According to DFT-HSE06, Ba2AuAs (#225) (using the Ba2AuSb cell parameters) has an average nearest-neighbour interatomic distance of 3.584 Å and an average distance from the As site to its 8 nearest neighbors of 3.584 Å.